DFT results

Sr2Zn4InAl3 [P-4m2] was studied in DFT-r2SCAN, where its unscreened intraband plasma energy equals 5.92 eV, its lowest of the three principal unscreened plasma energies equals 5.78 eV, its lowest plasmon frequency equals 11.95 eV, its Q_LSP (−ε′/ε″) at 633 nm equals 0.05, its solar-weighted absorptance of an optically thick sample equals 37 % and its daylight transmittance of a 10 nm film equals 23 %.